Simulation summary

SrO2 (#63) | r2SCAN | calculated direct band gap: 3.353 eV
SnPbGe3Si3 (#6), under biaxial strain of +1.6% in the (001) plane, other dimensions fixed | PBEsol | lowest optical phonon frequency at Γ (imaginary shown as negative): 39.71 1/cm
Hg3SSeTe (#8) | LDA | average volume per atom: 28.7 A^3/atom
ScAlCO (P63mc) | HSE06 | calculated electronic band gap: 2.17 eV